First-principles data

r2SCAN+rVV10 run on bare β-Si3N4(10-10), surface N atom (bonded to 3 Si; 0.4 Å below the surface's top heavy atom; one of 12 alike) finished: smallest bond length d(N–Si) = 1.63 Å, maximum bond distance r_max(N–Si) = 1.77 Å